First-principles data

formula  symmetry  theory  remark  net magnetization [μB/atom]
CdBe3Te4  I-42m  r2SCAN  -  0.00
cubic calcium scandium silicate  Ia-3d  r2SCAN  -  0.00
triclinic Mg7MnScGa8Al7O32  P1  r2SCAN  the magnetic order is undecided  0.09
trigonal Hf8N  P-3m1  r2SCAN  -  0.00
triclinic CdZnBe3S5  P1  r2SCAN+rVV10  -  0.00
orthorhombic Rb4Tl2PbHg8CdS16  F222  r2SCAN+rVV10  -  0.00
monoclinic Nb6AsSeS6  Pm  r2SCAN  -  0.00
tetragonal KSc4ZrOsIr3Au2  P4mm  PBEsol  -  0.00
MgAl4As4Te  P21  r2SCAN  -  0.00
monoclinic TiTaVIr3Ge2Bi  Cm  r2SCAN  -  0.00
tetragonal Hf3Os2Sn2  I4/mmm  r2SCAN  -  0.00
monoclinic Co5Ga  C2/m  r2SCAN  -  1.42
cubic LiAc3GeTe3  I4132  r2SCAN+rVV10  -  0.00
orthorhombic gallium arsenate  Pna21  r2SCAN  -  0.00
tetragonal Na4RuIr3Ge4  P-42m  r2SCANh  -  0.00
orthorhombic NiAl3Si2O10  Pnn2  r2SCAN  -  0.06
hexagonal MgIn2As2  P63/mmc  HSE06  -  0.00
rhombohedral Ni3Pd2  R-3m  r2SCAN  the magnetic order is undecided  0.00
tetragonal V2Mo15In2  P4/mmm  r2SCAN  -  0.00
Rb3Ti8N12  P2/m  r2SCAN  -  0.00
tetragonal Sc2Rh3Pb2  I4/mmm  r2SCAN  -  0.00
orthorhombic CsRbTe3  Cmc21  r2SCAN+rVV10  -  0.00
orthorhombic Sr5Nb2O10  C2221  r2SCAN  -  0.00
orthorhombic AcAu  Cmcm  r2SCAN  -  0.00